Simulation summary

the third intermediate in the aqueous cleavage of the Ge-Ge bond of GeF3-GeH3 (a cluster model of germanium) by HF2⁻, 3 further explicit waters, etchant at 1 mol/L, associative path; at this point: with the bond broken and a new group on the center by B3LYP-D4/C-PCM → Ge-Ge distance (bond to the leaving group) 4.411 Å
second transition state in the aqueous cleavage of the Ge-Ge bond of Ge(GeH3)F2-GeH3 (a cluster model of germanium) by HF, 3 further explicit waters, etchant at 1 mol/L, direct path with no adduct; at this point: 2 H transfers by B3LYP-D4/C-PCM → Ge-Ge distance (bond to the leaving group) 5.420 Å, magnitude of the imaginary frequency 538 cm-1
third transition state in the aqueous cleavage of the Ge-Ge bond of GeHF2-GeH3 (a cluster model of germanium) by HF, 3 further explicit waters, etchant at 1 mol/L, associative path; at this point: H transfer by B3LYP-D4/C-PCM → Ge-Ge distance (bond to the leaving group) 4.052 Å, magnitude of the imaginary frequency 494 cm-1
third transition state in the aqueous cleavage of the Ge-Ge bond of GeH3-GeH3 (a cluster model of germanium) by F⁻, 3 further explicit waters, etchant at 1 mol/L, direct path with no adduct; at this point: H transfer by B3LYP-D4/C-PCM → Ge-Ge distance (bond to the leaving group) 4.191 Å, magnitude of the imaginary frequency 1378 cm-1
second transition state in the aqueous cleavage of the Ge-Ge bond of Ge(GeH3)(OH)2-GeH3 (a cluster model of germanium) by NH2O⁻, 3 further explicit waters, etchant at 1 mol/L, associative path; at this point: Ge-Ge breaks by B3LYP-D4/C-PCM → Ge-Ge distance (bond to the leaving group) 3.365 Å, magnitude of the imaginary frequency 41 cm-1
first transition state in the aqueous cleavage of the Ge-Ge bond of Ge(OH)3-GeH3 (a cluster model of germanium) by OH⁻, 3 further explicit waters, etchant at 1 mol/L, associative path; at this point: Ge-O forms by B3LYP-D4/C-PCM → Ge-Ge distance (bond to the leaving group) 2.430 Å, magnitude of the imaginary frequency 93 cm-1, Ge-O distance (forming bond) 2.559 Å, angle between the forming bond and the bond to the leaving group 80 degrees
second transition state in the aqueous oxidation of the Ge-Ge bond of GeHF2-GeH3 (a cluster model of germanium) by peracetic acid, 3 further explicit waters, etchant at 1 mol/L, multistep oxidation; at this point: 2 Ge-O bonds form, Ge-Ge breaks and O-O breaks by B3LYP-D4/C-PCM → Ge-Ge distance (bond to the leaving group) 2.576 Å, magnitude of the imaginary frequency 474 cm-1, Ge-O distance (forming bond) 3.226 Å, angle between the forming bond and the bond to the leaving group 107 degrees
transition state in the aqueous cleavage of the Ge-Ge bond of Ge(SiH3)2(OH)-GeH3 (a cluster model of SiGe) by HF, 3 further explicit waters, etchant at 1 mol/L, direct path with no adduct; at this point: Ge-F forms, Ge-Ge breaks and 4 H transfers by B3LYP-D4/C-PCM → Ge-Ge distance (bond to the leaving group) 3.475 Å, magnitude of the imaginary frequency 659 cm-1, Ge-F distance (forming bond) 1.836 Å, angle between the forming bond and the bond to the leaving group 170 degrees
GeH(GeH3)2-GeH3 (solvent: water), pre-attack state, target bond denoted by the dash by B3LYP-D4/C-PCM → Ge-Ge distance (bond to the leaving group) 2.438 Å
intermediate in the aqueous oxidation of the Ge-Ge bond of Ge(GeH3)3-GeH3 (a cluster model of germanium) by HO2⁻, 3 further explicit waters, etchant at 1 mol/L, multistep oxidation; at this point: with the bond broken and nothing in its place by B3LYP-D4/C-PCM → Ge-Ge distance (bond to the leaving group) 4.108 Å
second intermediate in the aqueous cleavage of the Ge-Ge bond of GeH2(OH)-GeH3 (a cluster model of germanium) by F⁻, 3 further explicit waters, etchant at 1 mol/L, associative path; at this point: with the bond broken and a new group on the center by B3LYP-D4/C-PCM → Ge-Ge distance (bond to the leaving group) 4.235 Å, Ge-F distance (new bond) 1.813 Å, angle between the new bond and the bond to the leaving group 90 degrees
intermediate in the aqueous oxidation of the Ge-Ge bond of Ge(OH)3-GeH3 (a cluster model of germanium) by HO2⁻, 3 further explicit waters, etchant at 1 mol/L, multistep oxidation; at this point: adduct by B3LYP-D4/C-PCM → Ge-Ge distance (bond to the leaving group) 2.448 Å
second intermediate in the aqueous cleavage of the Ge-Ge bond of Ge(GeH3)3-GeH3 (a cluster model of germanium) by water, 3 further explicit waters, in pure water, direct path with no adduct; at this point: with the bond broken and a new group on the center by B3LYP-D4/C-PCM → Ge-Ge distance (bond to the leaving group) 4.223 Å, Ge-O distance (new bond) 1.934 Å, angle between the new bond and the bond to the leaving group 44 degrees
the transition state in the aqueous cleavage of the Ge-Ge bond of GeH(SiH3)2-GeH3 (a cluster model of SiGe) by HF, 3 further explicit waters, etchant at 1 mol/L, direct path with no adduct; at this point: Ge-F forms, Ge-Ge breaks and 4 H transfers by B3LYP-D4/C-PCM → Ge-Ge distance (bond to the leaving group) 3.452 Å, magnitude of the imaginary frequency 807 cm-1, Ge-F distance (forming bond) 1.872 Å, angle between the forming bond and the bond to the leaving group 179 degrees
the first transition state in the aqueous cleavage of the Ge-Ge bond of Ge(SiH3)2(OH)-GeH3 (a cluster model of SiGe) by water, 3 further explicit waters, in pure water, associative path; at this point: Ge-O forms and H transfer by B3LYP-D4/C-PCM → Ge-Ge distance (bond to the leaving group) 2.588 Å, magnitude of the imaginary frequency 482 cm-1, Ge-O distance (forming bond) 1.974 Å, angle between the forming bond and the bond to the leaving group 87 degrees
second intermediate in the aqueous cleavage of the Ge-Ge bond of Ge(OH)2-Ge on an edge of a ten-atom cage cut from germanium and capped with H, as on a (100) face (a cluster model of germanium) by HF, 3 further explicit waters, etchant at 1 mol/L, associative path; at this point: with the bond broken and a new group on the center by B3LYP-D4/C-PCM → Ge-Ge distance (bond to the leaving group) 4.237 Å, Ge-F distance (new bond) 1.802 Å, angle between the new bond and the bond to the leaving group 92 degrees
transition state in the aqueous oxidation of the Ge-Ge bond of Ge(SiH3)2(OH)-GeH3 (a cluster model of SiGe) by HO2⁻, 3 further explicit waters, etchant at 1 mol/L, one-step oxidation; at this point: 2 Ge-O bonds form, Ge-Ge breaks, O-O breaks and H transfer by B3LYP-D4/C-PCM → Ge-Ge distance (bond to the leaving group) 2.659 Å, magnitude of the imaginary frequency 485 cm-1, Ge-O distance (forming bond) 1.914 Å, angle between the forming bond and the bond to the leaving group 64 degrees
second transition state in the aqueous cleavage of the Ge-Ge bond of Ge(GeH3)(OH)2-GeH3 (a cluster model of germanium) by HF2⁻, 3 further explicit waters, etchant at 1 mol/L, associative path; at this point: Ge-Ge breaks and H transfer by B3LYP-D4/C-PCM → Ge-Ge distance (bond to the leaving group) 3.135 Å, magnitude of the imaginary frequency 92 cm-1
the second transition state in the aqueous cleavage of the Ge-Ge bond of GeH(GeH3)(OH)-GeH3 (a cluster model of germanium) by water, 3 further explicit waters, in pure water, direct path with no adduct; at this point: H transfer by B3LYP-D4/C-PCM → Ge-Ge distance (bond to the leaving group) 4.167 Å, magnitude of the imaginary frequency 627 cm-1
third transition state in the aqueous cleavage of the Ge-Ge bond of GeH2(GeH3)-GeH3 (a cluster model of germanium) by HF2⁻ with NH4⁺, 3 further explicit waters, etchant at 1 mol/L, its parts already together, direct path with no adduct; at this point: H transfer by B3LYP-D4/C-PCM → Ge-Ge distance (bond to the leaving group) 6.516 Å, magnitude of the imaginary frequency 613 cm-1